Simulation summary

| Formula | Symmetry | Case | Method | Remark | Result |
|---|---|---|---|---|---|
| Zr₂BN | Cmcm | Cl in an interstitial position | r2SCAN meta-GGA | - | Cl–host binding energy for a single guest atom -3.63 eV; partial atomic volume of a single added Cl atom 17.7 Å³; change in total magnetization of the cell upon insertion of one Cl atom 0.00 μ_B |
| Zr₂Ba₃O₇ | I4/mmm | Cl in an interstitial position | r2SCAN meta-GGA | with one O atom pushed out of its site, with the framework broken | Cl–host binding energy for a single guest atom -1.49 eV |
| AlCo₂Si₂ | P-3m1 | Cl in an interstitial position | r2SCAN meta-GGA | with the framework broken | Cl–host binding energy for a single guest atom -3.05 eV |
| Pd₆Sr₂Ge | C2/m | Cl in an interstitial position | r2SCAN meta-GGA | - | Cl–host binding energy for a single guest atom 0.07 eV; partial atomic volume of a single added Cl atom 28.4 Å³; change in total magnetization of the cell upon insertion of one Cl atom 0.00 μ_B |
| ZnRu₂Sc₃ | P4/mmm | Cl in an interstitial position | r2SCAN meta-GGA | - | Cl–host binding energy for a single guest atom -0.23 eV; partial atomic volume of a single added Cl atom 25.5 Å³; change in total magnetization of the cell upon insertion of one Cl atom 0.00 μ_B |
| GaGe₂Sb | I-42d | Cl in an interstitial position | r2SCAN+rVV10 | with the framework broken | Cl–host binding energy for a single guest atom -0.61 eV |
| Zn₃Mo₃N | Fd-3m | Cl in an interstitial position | r2SCAN meta-GGA | with one N atom pushed out of its site, with the framework broken | Cl–host binding energy for a single guest atom -4.38 eV |
| ScHf3N4 | Pm-3m | interstitial Cl | r2SCAN meta-GGA | with one N atom pushed out of its site, with the framework broken | Cl–host binding energy for a single guest atom -6.92 eV |